DFT (PBEsol) predicts that InGa4P3Sb2 (R3m) has a compression modulus of 64 GPa.

PET-OMat-S (machine-learned potential) predicts that CaZr2Ni2 (I4/mmm) has a compression modulus of 84 GPa.

DFT (PBEsol) predicts that Zr3Ti3Sn2P (P-62m) has a compression modulus of 132 GPa.

PET-OMat-S (machine-learned potential) predicts that Pb2GeSi7 (Imm2) has a compression modulus of 62 GPa.